Compound & Space group & Case & Theory & Remark & Result \\
\hline
TiMo2Se4S2 & P3m1 & holes & r2SCAN + SOC & The undoped crystal's own electrons and holes change the coefficient by 10 μV/K or more up to 10²⁰ per cm³ at 300 K, up to 10²⁰ at 600 K and up to 10²¹ at 900 K, and the second set's often at heavier doping and lower temperature too. Those values, of which some even have their sign reversed, hang on the overlap, and on giving electrons and holes the same relaxation time. r2SCAN can close a real gap. HSE06 gives these bands a gap of 0.05 eV & Seebeck coefficient (1e+18 cm⁻³ doping, 600 K) 3 uV/K \\
Cd$_{2}$SrP$_{2}$ & P-3m1, trigonal & n-type conduction & HSE06 + SOC & - & Seebeck coefficient (1e+18 cm⁻³ doping, 600 K) -376 uV/K; Seebeck coefficient (1e+19 cm⁻³ doping, 600 K) -215 uV/K; Seebeck coefficient (1e+20 cm⁻³ doping, 600 K) -132 uV/K \\
TlPO4 & Cmcm & holes & HSE06 + SOC & - & Seebeck coefficient (1e+18 cm⁻³ doping, 600 K) 724 uV/K; Seebeck coefficient (1e+19 cm⁻³ doping, 600 K) 526 uV/K; Seebeck coefficient (1e+20 cm⁻³ doping, 600 K) 330 uV/K; Seebeck coefficient (1e+21 cm⁻³ doping, 600 K) 151 uV/K \\
Ti2Pt2InSb & I-42d & electrons & HSE06 + SOC & - & Seebeck coefficient (1e+18 cm⁻³ doping, 600 K) -722 uV/K; Seebeck coefficient (1e+19 cm⁻³ doping, 600 K) -523 uV/K; Seebeck coefficient (1e+20 cm⁻³ doping, 600 K) -326 uV/K; Seebeck coefficient (1e+21 cm⁻³ doping, 600 K) -143 uV/K \\
Ba$_{2}$MgB$_{2}$O$_{6}$ & R-3m, rhombohedral & n-type conduction & HSE06 + SOC & - & Seebeck coefficient (1e+18 cm⁻³ doping, 600 K) -656 uV/K; Seebeck coefficient (1e+19 cm⁻³ doping, 600 K) -459 uV/K; Seebeck coefficient (1e+20 cm⁻³ doping, 600 K) -270 uV/K; Seebeck coefficient (1e+21 cm⁻³ doping, 600 K) -103 uV/K \\
La$_{4}$SrON$_{4}$ & I4/m, tetragonal & p-type conduction & HSE06 + SOC & - & Seebeck coefficient (1e+18 cm⁻³ doping, 600 K) 717 uV/K; Seebeck coefficient (1e+19 cm⁻³ doping, 600 K) 518 uV/K; Seebeck coefficient (1e+20 cm⁻³ doping, 600 K) 322 uV/K; Seebeck coefficient (1e+21 cm⁻³ doping, 600 K) 139 uV/K \\
ZrCdRbF$_{7}$ & Cmcm, orthorhombic & n-type conduction & r2SCAN + SOC & - & Seebeck coefficient (1e+21 cm⁻³ doping, 600 K) -20 uV/K \\
MgBi$_{2}$Se$_{4}$ & R-3m, rhombohedral & p-type conduction & r2SCAN + SOC & The undoped crystal's own electrons and holes change the coefficient by 10 μV/K or more up to 10¹⁸ per cm³ at 600 K and up to 10¹⁹ at 900 K, and the second set's often at heavier doping and lower temperature too. Those values, of which some even have their sign reversed, hang on the gap, and on giving electrons and holes the same relaxation time. r2SCAN usually makes a gap too narrow. HSE06 gives these bands a gap of 0.51 eV & Seebeck coefficient (1e+21 cm⁻³ doping, 600 K) 89 uV/K \\
ordered BiSbTe$_{1.5}$Se$_{1.5}$ & R3m, rhombohedral & p-type conduction & r2SCAN + SOC & The undoped crystal's own electrons and holes change the coefficient by 10 μV/K or more up to 10¹⁹ per cm³ at 300 K, up to 10²⁰ at 600 K and up to 10²⁰ at 900 K, and the second set's often at heavier doping and lower temperature too. Those values hang on the gap, and on giving electrons and holes the same relaxation time. r2SCAN usually makes a gap too narrow. HSE06 gives these bands a gap of 0.06 eV & Seebeck coefficient (1e+18 cm⁻³ doping, 600 K) 60 uV/K; Seebeck coefficient (1e+19 cm⁻³ doping, 600 K) 123 uV/K; Seebeck coefficient (1e+21 cm⁻³ doping, 600 K) 60 uV/K \\
magnetoplumbite-type Al$_{12}$SrO$_{19}$ & - & n-type conduction & r2SCAN + SOC & - & Seebeck coefficient (1e+18 cm⁻³ doping, 600 K) -482 uV/K; Seebeck coefficient (1e+19 cm⁻³ doping, 600 K) -287 uV/K; Seebeck coefficient (1e+20 cm⁻³ doping, 600 K) -116 uV/K \\
ScBiS$_{3}$ & R3c, rhombohedral & p-type conduction & HSE06 + SOC & - & Seebeck coefficient (1e+18 cm⁻³ doping, 600 K) 678 uV/K; Seebeck coefficient (1e+19 cm⁻³ doping, 600 K) 479 uV/K; Seebeck coefficient (1e+20 cm⁻³ doping, 600 K) 283 uV/K; Seebeck coefficient (1e+21 cm⁻³ doping, 600 K) 105 uV/K \\
AlIrFeHf & F-43m, cubic & p-type conduction & HSE06 + SOC & - & Seebeck coefficient (1e+18 cm⁻³ doping, 600 K) 535 uV/K; Seebeck coefficient (1e+19 cm⁻³ doping, 600 K) 339 uV/K; Seebeck coefficient (1e+20 cm⁻³ doping, 600 K) 159 uV/K; Seebeck coefficient (1e+21 cm⁻³ doping, 600 K) 66 uV/K \\
Nb$_{4}$Sr$_{5}$O$_{15}$ & P-3c1, trigonal & n-type conduction & r2SCAN + SOC & - & Seebeck coefficient (1e+18 cm⁻³ doping, 600 K) -746 uV/K; Seebeck coefficient (1e+19 cm⁻³ doping, 600 K) -548 uV/K; Seebeck coefficient (1e+20 cm⁻³ doping, 600 K) -355 uV/K; Seebeck coefficient (1e+21 cm⁻³ doping, 600 K) -181 uV/K \\
γ-Sr$_{2}$GeSe$_{4}$ & - & n-type conduction & HSE06 + SOC & - & Seebeck coefficient (1e+21 cm⁻³ doping, 600 K) -27 uV/K \\
AlZr$_{3}$C$_{2}$ MAX phase & - & p-type conduction & HSE06 + SOC & - & Seebeck coefficient (1e+18 cm⁻³ doping, 600 K) 9 uV/K; Seebeck coefficient (1e+19 cm⁻³ doping, 600 K) 9 uV/K; Seebeck coefficient (1e+20 cm⁻³ doping, 600 K) 9 uV/K; Seebeck coefficient (1e+21 cm⁻³ doping, 600 K) 12 uV/K \\
SrB$_{2}$C$_{2}$ & I4/mcm, tetragonal & p-type conduction & HSE06 + SOC & - & Seebeck coefficient (1e+18 cm⁻³ doping, 600 K) 655 uV/K; Seebeck coefficient (1e+19 cm⁻³ doping, 600 K) 458 uV/K; Seebeck coefficient (1e+20 cm⁻³ doping, 600 K) 266 uV/K; Seebeck coefficient (1e+21 cm⁻³ doping, 600 K) 115 uV/K \\
Ti$_{2}$Pb$_{3}$O$_{7}$ & I4/mmm, tetragonal & n-type conduction & HSE06 + SOC & - & Seebeck coefficient (1e+18 cm⁻³ doping, 600 K) -635 uV/K; Seebeck coefficient (1e+19 cm⁻³ doping, 600 K) -436 uV/K; Seebeck coefficient (1e+20 cm⁻³ doping, 600 K) -241 uV/K; Seebeck coefficient (1e+21 cm⁻³ doping, 600 K) -90 uV/K \\
Ca$_{2}$Ba$_{3}$Si$_{2}$N$_{6}$ & C2/c, monoclinic & n-type conduction & HSE06 + SOC & - & Seebeck coefficient (1e+21 cm⁻³ doping, 600 K) -45 uV/K \\
Ba3ScTe5 & P63/mcm & holes & HSE06 + SOC & - & Seebeck coefficient (1e+20 cm⁻³ doping, 600 K) 1 uV/K \\
SnS$_{2}$ & R-3m, rhombohedral & p-type conduction & HSE06 + SOC & - & Seebeck coefficient (1e+18 cm⁻³ doping, 600 K) 801 uV/K; Seebeck coefficient (1e+19 cm⁻³ doping, 600 K) 603 uV/K; Seebeck coefficient (1e+20 cm⁻³ doping, 600 K) 405 uV/K; Seebeck coefficient (1e+21 cm⁻³ doping, 600 K) 215 uV/K \\
Bi2Se2S & R3m & holes & r2SCAN + SOC & The undoped crystal's own electrons and holes change the coefficient by 10 μV/K or more up to 10¹⁸ per cm³ at 300 K, up to 10¹⁹ at 600 K and up to 10²⁰ at 900 K, and the second set's often at heavier doping and lower temperature too. Those values, of which some even have their sign reversed, hang on the gap, and on giving electrons and holes the same relaxation time. r2SCAN usually makes a gap too narrow. HSE06 gives these bands a gap of 0.38 eV & Seebeck coefficient (1e+18 cm⁻³ doping, 600 K) -38 uV/K \\
BaMg3Sn2 & C2/m & electrons & r2SCAN + SOC & The undoped crystal's own electrons and holes change the coefficient by 10 μV/K or more up to 10²¹ per cm³ at 300 K, up to 10²¹ at 600 K and up to 10²¹ at 900 K, and the second set's often at heavier doping and lower temperature too. Those values, of which some even have their sign reversed, hang on the overlap, and on giving electrons and holes the same relaxation time. r2SCAN can close a real gap. HSE06 gives these bands no gap & Seebeck coefficient (1e+18 cm⁻³ doping, 600 K) 19 uV/K; Seebeck coefficient (1e+19 cm⁻³ doping, 600 K) 19 uV/K; Seebeck coefficient (1e+20 cm⁻³ doping, 600 K) 18 uV/K; Seebeck coefficient (1e+21 cm⁻³ doping, 600 K) -2 uV/K \\
KNOF$_{2}$ & Pnma, orthorhombic & p-type conduction & HSE06 + SOC & The holes are so heavy that they may hop rather than move in bands, which the calculation assumes & Seebeck coefficient (1e+18 cm⁻³ doping, 600 K) 898 uV/K; Seebeck coefficient (1e+19 cm⁻³ doping, 600 K) 699 uV/K; Seebeck coefficient (1e+20 cm⁻³ doping, 600 K) 500 uV/K; Seebeck coefficient (1e+21 cm⁻³ doping, 600 K) 300 uV/K \\
sulvanite-type VCu$_{3}$Te$_{4}$ & P-43m, cubic & n-type conduction & HSE06 + SOC & - & Seebeck coefficient (1e+18 cm⁻³ doping, 600 K) -723 uV/K; Seebeck coefficient (1e+19 cm⁻³ doping, 600 K) -525 uV/K; Seebeck coefficient (1e+20 cm⁻³ doping, 600 K) -330 uV/K; Seebeck coefficient (1e+21 cm⁻³ doping, 600 K) -157 uV/K \\